tetragonal BiY2O2 (#139), +1.5% (001) biaxial strain / LDA / lowest optical phonon frequency at Γ (imaginary shown as negative): 60.10 cm⁻¹